Computed values

Within GFN1-xTB (tight binding), W2S3Se (P3m1) (+1.2% biaxial strain parallel to (0001)) is found to have a theoretical band gap of 1.29 eV.

Within LDA, Au3CuSn4 (C2/m) (-2% biaxial strain parallel to (001)) is found to have a volume of 20.6 Å³/atom.